Q: What does optB88-vdW//r2SCAN+rVV10 give for tetrakis(dimethylamido)hafnium adsorbed on a full inhibitor layer of acetic acid (bound by AcOH → C2H3O2* + ½ H2; 6.8 per nm²) on clean Co(0001) surface (1.47 nm² supercell) (remark: not checked against measurements)?
A: The adsorption energy of the intact molecule, negative when bound is -0.82 eV.

Q: What does PBEsol on HSE06 geometries give for $\mathrm{Mo_{Hf}}$ in monoclinic HfO$_{2}$ in P2$_{1}$/c (q = +1, S = 1/2, approximately C1 symmetry)?
A: The spin population summed over all Hf atoms is 0.04 electrons, the spin population summed over all Mo atoms is 0.76 electrons and the spin population summed over all O atoms is 0.20 electrons.

Task: estimate the ωB97M-V//r2SCAN+rVV10 result for the reaction N-H* + AsH3 → N-AsH2* + H2 on amorphous Si$_{3}$N$_{4}$ with surface densities of 4.3 NH$_{2}$ and 4.3 NH per nm² (1.16 nm² supercell) (remark: not checked against measurements; its edge-sharing tetrahedra may be unusually reactive; one patch of a glass that a learned potential made; the slab has a lower form).
Answer: ΔE$_{rxn}$ (separated reactants → adsorbed products) 0.27 eV, overall reaction energy, separated reactants to separated products 0.40 eV and reaction energy for desorption of the gaseous product 0.13 eV

Q: What does optB88-vdW//rev-vdW-DF2 give for TiI₃* decomposition to TiI₂* + I* on the Si termination of C49-TiSi₂(021) in the a < c < b cell setting (remark: the same calculation in rev-vdW-DF2 missed its lab check)?
A: The activation energy (E$_{a}$) relative to the adsorbed reactant state is 0.24 eV.

Task: estimate the HSE06 on r2SCAN geometries result for an O atom (bonded to 1 In and 2 Ga at 1.85 to 2.15 Å) in amorphous In-Ga-Zn oxide (In:Ga:Zn = 2:2:1) (defect-free, quenched sample 6) (remark: such values missed their lab check; a learned potential made the glass).
Answer: ¹⁷O quadrupolar coupling constant C_Q 5.21 MHz

Task: estimate the r2SCAN-D4//ωB97X-D3(BJ) result for the gas-phase DI process e⁻ + Si(O)H(OH) → Si(O)H⁺ + OH + 2e⁻ accompanied by isomerization of the fragment ion (remark: not checked against measurements).
Answer: thermodynamic threshold (T = 0 K) 11.84 eV

Q: What does optB88-vdW//r2SCAN+rVV10 give for methylsilane adsorbed on silicon (100) surface, 2×1 dimer reconstruction, with one chlorine atom on each dimer atom (1.18 nm² supercell) (remark: not checked against measurements)?
A: The adsorption energy of the intact molecule, negative when bound is -0.26 eV.

Task: estimate the DD-r2SCAN result for $\mathrm{Fe_{Ge}}$ in Ge (μ$_{tot}$(q = 0) = 2 μB, μ$_{tot}$(q = -1) = 3 μB, q = -1 in a metastable atomic configuration) (remark: the spin is unsure; may be a broken-symmetry spin state; a lower electronic state was found; depends on the cell's size; such values missed their lab check).
Answer: vertical emission energy for radiative electron capture at charge state 0 0.47 eV, E$_{opt}$ (vertical), electron photoionization to the conduction band from charge -1 0.55 eV, E$_{em}$ for hole capture at q = -1 (vertical, if radiative) 0.15 eV and vertical photoionization energy for hole emission from charge state 0 0.23 eV

Task: estimate the r2SCAN ΔSCF on r2SCAN+rVV10 geometries result for a C atom (bonded to O and Mo, and to 2 Ru of the surface) of intact adsorbed Mo(CO)6 on bare RuAl(110) (coverage 1.00 per nm²) (remark: its lab check passed, but had no case like this; at best metastable, as a reacted form is lower).
Answer: C 1s core-electron binding energy (CEBE) from E$_{F}$ on a scale anchored to one measured line 285.43 eV

Q: What does rev-vdW-DF2 give for substitutional Si at a site 1.2 Å below the Rh(110) surface?
A: The perpendicular height of silicon measured from the outermost atoms of the clean surface is -1.20 Å, the displacement Δr of Si from its nominal lattice site is 0.00 Å, the Si–Rh nearest-neighbour distance is 2.50 Å, the net Bader charge of Si is 0.81 e and the max. host atom displacement is 0.13 Å.

Q: What does harmonic transition-state theory on r2SCAN+rVV10//rev-vdW-DF2 give for CH$_{3}$NH* → CH$_{3}$* + NH* on Al-terminated Al$_{3}$Ti(110) (remark: the same calculation in rev-vdW-DF2 missed its lab check on barriers)?
A: The log10 of the rate constant of the forward reaction in s⁻¹ at 200 °C is -5.1, the log10 of the rate constant of the forward reaction in s⁻¹ at 300 °C is -1.8, the log10 of the rate constant of the forward reaction in s⁻¹ at 400 °C is 0.5 and the log₁₀(k_−1/s⁻¹), reverse step, per site with θ = 1 for each reacting adsorbate, T = 300 °C is -7.3.

Task: estimate the r2SCAN-D4/SMD//B3LYP-D4 with 12 explicit outer waters result for the binding of F⁻ to [CeF₄(H₂O)₄] in water to give [CeF₅(H₂O)₂]⁻ and 2 H₂O (remark: the same calculation in ωB97M-V/SMD missed its lab check; the method's mean absolute error on like measurements is 1.9 log units).
Answer: log K for binding at 25 °C 2.2

Q: What does r²SCAN give for O-deficient, Gd-doped monoclinic ZrO$_{2}$ (P21/c), 6.25% of cation sites holding Gd and 1.56% of O sites empty for charge neutrality (in-plane cell vectors of the polar phase's (001) plane scaled by -1% biaxial strain, own orientation of lowest energy, one special quasi-random Zr$_{30}$Gd$_{2}$O$_{63}$ cell) (remark: not checked against measurements)?
A: The mean static k value at fixed strain is 19.2, the clamped out-of-plane static dielectric constant with the long axis normal to the film and the 2-fold axis in-plane is 16.6, the mean high-frequency relative permittivity is 4.79, the smallest principal component of the clamped static dielectric tensor is 16.3, the intermediate principal value of the clamped static dielectric tensor is 20.3 and the highest principal static k value at fixed strain is 21.1.

Q: What does optB88-vdW//rev-vdW-DF2 give for the surface reaction NH$_{2}$(ads) + O(ads) → NH(ads) + OH(ads) on Mo/N-terminated β-Mo$_{2}$N(001) (remark: the same calculation in rev-vdW-DF2 missed its lab check)?
A: The E$_{TS}$ − E$_{IS}$, with the reactants adsorbed separately as the initial state is 1.06 eV.

Task: estimate the ωB97X-D3(BJ) result for a ligand-exchange intermediate for MoO$_{2}$Br$_{2}$(g) + AlI$_{3}$(g) → MoO$_{2}$BrI(g) + AlBrI$_{2}$(g) (singlet state, old and new bonds both present).
Answer: scissile Mo–Br bond distance 2.70 Å, Mayer bond index of the Mo-Br bond that the reaction cleaves 0.57, scissile Al–I bond distance 2.59 Å, Mayer bond index of the Al-I bond that the reaction cleaves 0.67, Mo–I separation for the bond created by the reaction 2.77 Å and molybdenum-iodine bond order from Mayer analysis for the bond that the reaction forms 0.77

Task: estimate the rev-vdW-DF2 result for the N(CH$_{3}$)$_{2}$* + N$_{2}$H$_{4}$* → HN(CH$_{3}$)$_{2}$* + NH$_{2}$NH* step on the (100) surface of TiN with mixed N/Ti termination (remark: this method missed its lab check; a lower minimum lies just before the saddle; the top lies below the separated reactants or products).
Answer: E$_{TS}$ − E$_{IS}$, with the reactants adsorbed separately as the initial state -0.39 eV

Task: estimate the r²SCAN result for interstitial B in alpha-quartz SiO2 in P3221 (charge +1, C1 symmetry, local vibrational mode: the 3rd highest of 3, mainly a stretch of O-B, in a phonon gap) (remark: its lab check passed, but had no case like this; the structure may be metastable in r2SCAN; may lie within the host's longitudinal optical band).
Answer: change in harmonic wavenumber when the defect's boron-11 atom is replaced by boron-10 20.6 cm^-1

Q: What does r2SCAN+rVV10 give for polar orthorhombic (Pca21) ZrO2 with Ga on 6.25% of the cation sites and Nb on 6.25% of the cation sites (stress-free, one quasi-random Zr28Ga2Nb2O64 cell, uniform polarization reversal with the polar and spacer layers swapping roles) (remark: not checked against measurements; the band's highest image may be no saddle; another path to the same state is lower)?
A: The energy barrier to polarisation reversal, ΔE$_{b}$ is 70.4 meV per formula unit.

Task: estimate the RPBE on rescaled rev-vdW-DF2 geometries result for substitutional Ga at a site 3.8 Å below the Ir(100) surface (remark: the same calculation in rev-vdW-DF2 missed its lab check on pure metals; the real surface reconstructs, unlike this one).
Answer: substitutional impurity formation energy (μ_Ga set by gaseous GaH$_{3}$ minus 3/2 H$_{2}$, μ_Ir by bulk solid Ir) -1.39 eV

Q: What does r2SCAN+rVV10 give for the band of the wag of NH2 bonded to two Mo (one mode per cell) at the reacting site after the step NH3 → NH2* + H* (NH3 dissociates at a bond to H) on bare Mo(110) (1.1 nm² cell) (remark: such values missed their lab check in r2SCAN+rVV10; the product may have lower forms)?
A: The wave number (harmonic) is 704 cm^-1 and the harmonic freq. (deuterated, H → D) is 542 cm^-1.

Q: What does GGA-PBEsol give for Ca$_{2}$Pd$_{3}$Sb$_{4}$ in I4/mmm (r2SCAN lattice parameters and atomic positions)?
A: The ballistic-limit conductance per cross-sectional area, current crossing the (001) plane is 0.156 ×10¹⁵ S/m², the ballistic-limit conductance per cross-sectional area, current crossing the (100) plane is 0.428 ×10¹⁵ S/m², the ballistic-limit conductance per cross-sectional area, current crossing the (110) plane is 0.468 ×10¹⁵ S/m², the ballistic-limit conductance per cross-sectional area, current crossing the (101) plane is 0.428 ×10¹⁵ S/m² and the ballistic-limit conductance per cross-sectional area, current crossing the (111) plane is 0.467 ×10¹⁵ S/m².

Task: estimate the RPBE//r2SCAN+rVV10 result for the reaction InCl3* → In vacancy + InCl3(g) at a top In atom (originally bonded to 6 F) on InF$_{3}$(01$\bar{1}$2) surface (1.17 nm² surface cell) (remark: not checked against measurements; a state may be metastable).
Answer: desorption energy of the volatile etch product 1.43 eV

Task: estimate the HSE06 on r2SCAN geometries result for Zn-site-doped ZnO (P63mc, [Zr]/([Zr]+[Zn]) = 6.25%, N_Zr = 2.6×10²¹ cm⁻³) (neutral dopants arranged periodically, fixed undoped r2SCAN cell, without spin-orbit interaction) (remark: not checked against measurements).
Answer: impurity potential seen by electrons 1.05 eV from E$_{C}$ at a crystal momentum transfer of 0.60 Å⁻¹ (rms matrix element × V$_{cell}$) 35 eV Å³

Q: What does rev-vdW-DF2 with HSE06 band edges give for F on O's site in bixbyite In2O3 in Ia-3 (with the pure elements as reservoirs) (remark: not checked against measurements)?
A: The formation energy with the Fermi level at midgap is -2.13 eV and the stable charge state q at midgap E$_{F}$ is 1 e.